Computed values

beta-Si3N4 [P63/m], complex formed by Ge incorporated on the Si sublattice and a vacancy on the N sublattice, in its lowest form at each charge by HSE06 (remark: the supercell may bias an open shell's anisotropy; not checked against measurements) → minimum principal component of the elastic dipole tensor for q = 0 (positive = expansive) -6.2 eV, intermediate principal elastic dipole component, charge 0 (sign convention: positive = expansive) 1.7 eV, largest principal value of the elastic dipole tensor in charge state 0 (positive for lattice expansion) 9.8 eV
bixbyite In2O3 [Ia-3], complex formed by Sc incorporated on the In sublattice and a vacancy on the In sublattice, in the lowest form on its migration path by PBEsol (remark: a rival form or path lies close; not checked against measurements) → lowest principal value of the force dipole tensor at defect charge q = -3, Fermi level at the top of the valence band (positive when it dilates the crystal) 2.2 eV, middle eigenvalue of the elastic dipole tensor, charge state -3, EF at the valence band maximum (positive for lattice expansion) 3.8 eV, largest principal value of the elastic dipole tensor in charge state -3 with the Fermi level at the VBM (positive for lattice expansion) 8.4 eV
4H-SiC [P63mc], complex formed by Si on the C site and a vacancy on the C sublattice, in its lowest form at each charge by DD-r2SCAN (remark: not checked against measurements) → lowest principal value of the force dipole tensor at defect charge q = +2, Fermi level at the top of the valence band (positive when it dilates the crystal) 13.2 eV, middle eigenvalue of the elastic dipole tensor, charge state +2, EF at the valence band maximum (positive for lattice expansion) 22.6 eV, largest principal value of the elastic dipole tensor in charge state +2 with the Fermi level at the VBM (positive for lattice expansion) 27.5 eV
wurtzite AlN [P63mc], complex formed by Ca incorporated on the Al sublattice and Ti incorporated on the Al sublattice, in its lowest form at each charge by DD-r2SCAN (remark: not checked against measurements) → minimum principal component of the elastic dipole tensor for q = 0 (positive = expansive) 14.6 eV, intermediate principal elastic dipole component, charge 0 (sign convention: positive = expansive) 23.2 eV, largest principal value of the elastic dipole tensor in charge state 0 (positive for lattice expansion) 23.9 eV
rhombohedral LaAlO3 [R-3c], complex formed by Mg incorporated on the Al sublattice and Si incorporated on the Al sublattice, in its lowest form at each charge by HSE06 (remark: rough, as the host's stress is far from linear; the supercell may bias an open shell's anisotropy; not checked against measurements) → lowest principal value of the force dipole tensor at defect charge q = +2, Fermi level at the top of the valence band (positive when it dilates the crystal) -1.3 eV, middle eigenvalue of the elastic dipole tensor, charge state +2, EF at the valence band maximum (positive for lattice expansion) 5.5 eV, largest principal value of the elastic dipole tensor in charge state +2 with the Fermi level at the VBM (positive for lattice expansion) 11.9 eV
theta-Al2O3 [C2/m], interstitial Co, in the lowest form on its migration path by PBEsol (remark: a rival form or path lies close; the supercell may bias an open shell's anisotropy; not checked against measurements) → minimum principal component of the elastic dipole tensor for q = 0 (positive = expansive) 6.2 eV, intermediate principal elastic dipole component, charge 0 (sign convention: positive = expansive) 17.0 eV, largest principal value of the elastic dipole tensor in charge state 0 (positive for lattice expansion) 19.3 eV
baddeleyite-type HfO2, complex formed by Sr incorporated on the Hf sublattice and Ti incorporated on the Hf sublattice, in its lowest form at each charge by HSE06 (remark: not checked against measurements) → lowest principal value of the force dipole tensor at defect charge q = -2, Fermi level at the top of the valence band (positive when it dilates the crystal) 6.5 eV, middle eigenvalue of the elastic dipole tensor, charge state -2, EF at the valence band maximum (positive for lattice expansion) 11.1 eV, largest principal value of the elastic dipole tensor in charge state -2 with the Fermi level at the VBM (positive for lattice expansion) 25.5 eV
calcium fluoride CaF2 [Fm-3m], complex formed by La incorporated on the Ca sublattice and La incorporated on the Ca sublattice, in its lowest form at each charge by r2SCAN (remark: the pair may not be bound; not checked against measurements) → lowest principal value of the force dipole tensor at defect charge q = +2, Fermi level at the top of the valence band (positive when it dilates the crystal) 13.3 eV, middle eigenvalue of the elastic dipole tensor, charge state +2, EF at the valence band maximum (positive for lattice expansion) 13.5 eV, largest principal value of the elastic dipole tensor in charge state +2 with the Fermi level at the VBM (positive for lattice expansion) 13.7 eV
cubic BAs [F-43m], interstitial Cl, in the lowest form on its migration path by HSE06 (remark: not checked against measurements) → lowest principal value of the force dipole tensor at defect charge q = -1, Fermi level at the top of the valence band (positive when it dilates the crystal) 8.6 eV, middle eigenvalue of the elastic dipole tensor, charge state -1, EF at the valence band maximum (positive for lattice expansion) 8.7 eV, largest principal value of the elastic dipole tensor in charge state -1 with the Fermi level at the VBM (positive for lattice expansion) 46.0 eV
monoclinic ZrO2, complex formed by Ge incorporated on the Zr sublattice and Ti incorporated on the Zr sublattice, in its lowest form at each charge by r2SCAN (remark: the pair may not be bound; the supercell may bias an open shell's anisotropy; not checked against measurements) → lowest principal value of the force dipole tensor at defect charge q = -3, Fermi level at the top of the valence band (positive when it dilates the crystal) 3.0 eV, middle eigenvalue of the elastic dipole tensor, charge state -3, EF at the valence band maximum (positive for lattice expansion) 8.0 eV, largest principal value of the elastic dipole tensor in charge state -3 with the Fermi level at the VBM (positive for lattice expansion) 19.7 eV
B1 MgO, complex formed by S incorporated on the O sublattice and a vacancy on the O sublattice, in the lowest form on its migration path by PBEsol (remark: a rival form or path lies close; not checked against measurements) → minimum principal component of the elastic dipole tensor for q = 0 (positive = expansive) 17.7 eV, intermediate principal elastic dipole component, charge 0 (sign convention: positive = expansive) 18.7 eV, largest principal value of the elastic dipole tensor in charge state 0 (positive for lattice expansion) 19.3 eV
Ag [Fm-3m], Al on Ag's site next to a vacancy of Ag, in the lowest form on its migration path by RPBE (remark: a rival form or path lies close; the same calculation in PBEsol missed its lab check) → P_min, lowest principal value of the elastic dipole tensor Pij (P > 0 for expansion) -4.5 eV, intermediate eigenvalue of the elastic dipole tensor (positive for lattice expansion) -3.6 eV, largest eigenvalue of the defect force-dipole tensor (positive when the defect expands the lattice) -3.6 eV
cubic diamond (C), Hf substitutional, in its lowest form at each charge by HSE06 → lowest principal value of the force dipole tensor at defect charge q = +1, Fermi level at the top of the valence band (positive when it dilates the crystal) 26.2 eV, middle eigenvalue of the elastic dipole tensor, charge state +1, EF at the valence band maximum (positive for lattice expansion) 47.7 eV, largest principal value of the elastic dipole tensor in charge state +1 with the Fermi level at the VBM (positive for lattice expansion) 62.8 eV
cubic InP [F-43m], Pt incorporated on the In sublattice, in its lowest form at each charge by HSE06 (remark: the spin is unsure) → lowest principal value of the force dipole tensor at defect charge q = -1, Fermi level at the top of the valence band (positive when it dilates the crystal) -8.4 eV, middle eigenvalue of the elastic dipole tensor, charge state -1, EF at the valence band maximum (positive for lattice expansion) -8.0 eV, largest principal value of the elastic dipole tensor in charge state -1 with the Fermi level at the VBM (positive for lattice expansion) -1.8 eV
diamond cubic Si [Fd-3m], Zn on Si's site next to interstitial Ni, in its lowest form at each charge by r2SCAN (remark: the spin is unsure) → minimum principal component of the elastic dipole tensor for q = 0 (positive = expansive) -0.9 eV, intermediate principal elastic dipole component, charge 0 (sign convention: positive = expansive) -0.9 eV, largest principal value of the elastic dipole tensor in charge state 0 (positive for lattice expansion) 8.4 eV
zinc-blende GaAs [F-43m], Cu on Ga's site next to N on As's site, in its lowest form at each charge by DD-r2SCAN → lowest principal value of the force dipole tensor at defect charge q = -1, Fermi level at the top of the valence band (positive when it dilates the crystal) -20.1 eV, middle eigenvalue of the elastic dipole tensor, charge state -1, EF at the valence band maximum (positive for lattice expansion) -14.8 eV, largest principal value of the elastic dipole tensor in charge state -1 with the Fermi level at the VBM (positive for lattice expansion) -12.1 eV